Computed values

| Formula | Symmetry | Case | Theory | Result |
|---|---|---|---|---|
| Pt2MnSc | P4/mmm, tetragonal | neutral V_Pt center, μ_Pt at the Pt-rich limit | r2SCAN | ΔEf 2.57 eV |
| GeSb2Te4 | R3m, rhombohedral | - | HSE06+D3 | V/N 29.6 Å^3/atom |